An O atom (bonded to 1 In, 1 Ga and 1 Zn; 2.48 Å from the defect) at interstitial H (charge -1; as H on metal; nearest metals Ga at 1.6 Å, Zn at 1.8 Å, Zn at 2.5 Å, Ga at 2.6 Å and Zn at 2.7 Å) in amorphous InGaZnO4 generated with a cooling rate of 3 K/ps was studied in HSE06 on r²SCAN geometries (remark: such values missed their lab check; a learned potential made the glass; usually not the lowest form at this charge), where its ¹⁷O QCC (C_Q) equals 3.16 MHz.